PtCuAl4 in R-3m, neutral Cu interstitial, 24-atom cell, from the pure elements by SevenNet-l3i5 (machine-learned potential) => E_f -0.35 eV
scandium indium gallium nitride Sc2InGaN4 in #65, neutral N vacancy defect (Vac_{N}) (next to 1 Ga, 1 In and 4 Sc), 32-atom host supercell, chemical potentials taken from the elemental phases by PET-OMat-S (machine-learned potential) => E_f 2.32 eV
Mg2GeSiN4 in #82, neutral Si vacancy defect (Vac_{Si}), 40-atom host supercell, chemical potentials taken from the elemental phases by DFT (PBE) (remark: doubtful: it includes the strain energy of another functional's geometry) => E_f 11.32 eV
titanium tantalum niobium carbide TiTaNbC3 in #156, neutral Ta-on-Nb antisite defect (Ta_{Nb}), 24-atom host supercell, chemical potentials taken from the elemental phases by DFT (PBE) => E_f -0.10 eV
niobium tungsten chromium nitride Nb2WCrN2 in #99, neutral Nb-on-W antisite defect (Nb_{W}), 24-atom host supercell, chemical potentials taken from the elemental phases by PW91 (remark: doubtful: it includes the strain energy of another functional's geometry) => E_f -0.16 eV
tungsten molybdenum vanadium selenide WMo2VSe8 in #187, neutral Se vacancy defect (Va_{Se}) (site 2 of 4), 36-atom host supercell, chemical potentials taken from the elemental phases by DFT (PBE) (remark: doubtful: it includes the strain energy of another functional's geometry) => E_f 1.21 eV
TiPt2S2Se4 in P3m1, neutral Se-on-Pt antisite (next to 3 S and 3 Se), 36-atom cell, from the pure elements by PET-MAD-S 1.6 (machine-learned potential) (remark: doubtful: it includes the strain energy of another functional's geometry) => E_f 2.55 eV
hexagonal La2O3 in P-3m1, neutral O vacancy (6-fold site), 30-atom cell, O-rich by DFT (PBE) => E_f 6.09 eV
Bi2InSbTe6, neutral Sb-on-Bi antisite defect (Sb_{Bi}) (site 1 of 2) in a sheet, 20-atom host supercell, chemical potentials taken from the elemental phases by SevenNet-0 (machine-learned potential) => E_f 0.26 eV
InLiO in Cmmm, neutral In vacancy, under -0.8% of biaxial strain in the (110) plane (on the ordered crystal's own axes), 24-atom cell, from the pure elements by WC (remark: doubtful: it includes the strain energy of another functional's geometry) => E_f 0.50 eV
scandium indium gallium selenide ScInGa2Se6 in #164, neutral Ga-on-Sc antisite defect (Ga_{Sc}), 40-atom host supercell, chemical potentials taken from the elemental phases by r2SCAN meta-GGA (remark: doubtful: it includes the strain energy of another functional's geometry) => E_f 2.71 eV
TiPdSi2 in Pmc21, neutral Si vacancy (next to 3 Pd, 2 Si and 4 Ti), 32-atom cell, from the pure elements by r2SCAN meta-GGA => E_f 0.98 eV
iron aluminum boride FeAl2B6 in #12, neutral B vacancy defect (Vac_{B}) (site 2 of 3), 27-atom host supercell, chemical potentials taken from the elemental phases by optB88-vdW (remark: doubtful: it includes the strain energy of another functional's geometry) => E_f 1.70 eV
orthorhombic PtSi in Pnma, neutral Si interstitial, 32-atom cell, Pt-rich by DFT (PBE) (remark: doubtful: it includes the strain energy of another functional's geometry) => E_f 6.83 eV
monoclinic digallium triselenide, neutral Ga vacancy defect (Vac_{Ga}) (site 2 of 2), 30-atom host supercell, Se-rich regime by r2SCAN meta-GGA => E_f 1.49 eV
Pb2Sn4S3Se3 in #6, neutral Sn vacancy defect (Vac_{Sn}) (site 1 of 4), 24-atom host supercell, chemical potentials taken from the elemental phases by MACE-MPA-0 (machine-learned potential) => E_f 0.67 eV
Ga2NP in #156, neutral P vacancy defect (Vac_{P}) (site 1 of 3), 36-atom host supercell, chemical potentials taken from the elemental phases by PBE+D3(BJ) (remark: doubtful: it includes the strain energy of another functional's geometry) => E_f 1.71 eV
Heusler LiAg2In in Fm-3m, neutral In vacancy, 32-atom cell, from the pure elements by r2SCAN meta-GGA => E_f 1.52 eV
monoclinic zirconium dioxide in #14, neutral Li interstitial defect (Li_{i}), 24-atom host supercell, Zr-rich regime by DFT (PBE) => E_f 0.90 eV
cubic perovskite rubidium zinc fluoride in #221, neutral H interstitial defect (H_{i}), 35-atom host supercell, chemical potentials taken from the elemental phases by MACE-MPA-0 (machine-learned potential) => E_f 0.94 eV
hafnium zirconium nitride HfZr2N3 in #164, neutral N vacancy defect (Vac_{N}) (next to 3 Hf and 3 Zr), 24-atom host supercell, chemical potentials taken from the elemental phases by DFT (PBEsol) => E_f 3.66 eV
Ti5Ge3 in P63/mcm, neutral N interstitial, 32-atom cell, Ge-rich by DFT (PBEsol) => E_f -4.12 eV
SnSiGe2 in #115, neutral Sn self-interstitial (Sn_{i}), 32-atom host supercell, chemical potentials taken from the elemental phases by MACE-MPA-0 (machine-learned potential) => E_f 2.47 eV
Sn2SiGeO8 in #71, neutral Ge-on-Sn antisite defect (Ge_{Sn}), 24-atom host supercell, chemical potentials taken from the elemental phases by LAK (remark: doubtful: it includes the strain energy of another functional's geometry) => E_f 0.45 eV